Computed values

BEEF-vdW run on SrAu6Si (space group R-3m), (10-10) surface, 9.7 Å film finished: vacuum work function = 4.4 eV
DFT-r2SCAN run on Sc2CoRuC4 (space group P-4m2) finished: electronic DOS in a window of about ±0.4 eV centered on the Fermi energy = 0.488 states/eV per atom, E_mix (ref. ScRuC2 and ScCoC2, both P4/nmm) = -8.756 meV atom⁻¹